Simulation summary

We ran ωB97M-V/SMD//B3LYP-D4 with no outer waters on the aqueous species Mg(C<sub>4</sub>H<sub>3</sub>O<sub>6</sub>)(H<sub>2</sub>O)<sub>4</sub>⁻ (octahedral, singlet, ligand bound by 1 alcohol O and 1 alcohol OH, protonated at coordinated alcohol O; ligand, in any protonation state: L-tartrate) and found that its q<sub>IAO</sub>(Mg) is 1.64 e, its intrinsic atomic orbital charge on the L-tartrate ligand is -2.62 e, its mean net charge per inner-sphere water molecule in the intrinsic atomic orbital basis is -0.01 e and its IAO charge on the most positive H is 0.432 e.